At the r²SCAN level, D019 trititanium aluminide(10-11) surface (6.7 Å thick film) shows an E<sub>vac</sub> − E<sub>F</sub> of 3.97 eV.
According to HISS, a (001)-oriented slab of Ba1 Ge1 Ni1 (around 8 Å in thickness, indices relative to the ordered structure's axes, outermost Ge exchanged for Sn) has an E<sub>vac</sub> − E<sub>F</sub> of 4.32 eV.
According to r²SCAN, Al1 Co1 Mn1 Pt1(110) surface (space group F-43m) (8.4 Å thick film) has an E<sub>vac</sub> − E<sub>F</sub> of 4.78 eV.
According to r²SCAN+rVV10, the (110) surface of VW3Cr4 (space group P4/mmm) (4.2 Å film) has an E<sub>vac</sub> − E<sub>F</sub> of 4.80 eV.
According to HSE06, the (100) surface of CaCuSn (space group P4/nmm) (4.4 Å film) has an E<sub>vac</sub> − E<sub>F</sub> of 3.47 eV.
At the GGA-PBEsol level, Cu2 La4 O1(100) surface (space group I4/mmm) (9.8 Å thick film) shows an E<sub>vac</sub> − E<sub>F</sub> of 2.48 eV.
At the r²SCAN level, the (101) surface of Ca3Mg4 (space group I4/mmm) (3.7 Å film) shows an E<sub>vac</sub> − E<sub>F</sub> of 3.01 eV.
According to MS1, Fe1 Mg1 Sc2(110) surface (space group P4/mmm) (6.6 Å thick film) has an E<sub>vac</sub> − E<sub>F</sub> of 3.58 eV.
At the GGA-PBEsol level, Hf1 Mo1 Sb4(010) surface (space group Cm) (5.4 Å thick film) shows an E<sub>vac</sub> − E<sub>F</sub> of 4.25 eV.
According to GGA-PBEsol, a (100)-oriented slab of Ge1 Hf1 Te1 (≈10-Å-thick layer) has an E<sub>vac</sub> − E<sub>F</sub> of 4.40 eV.
At the LDA level, Co1 Hf5 Ru4(101) surface (space group P4/mmm) (12.5 Å thick film) shows an E<sub>vac</sub> − E<sub>F</sub> of 3.89 eV.
At the r²SCAN level, Zn substituting for Al in a sheet of AlCl3 (1 in 8) shows an E<sub>vac</sub> − E<sub>F</sub> of 8.08 eV.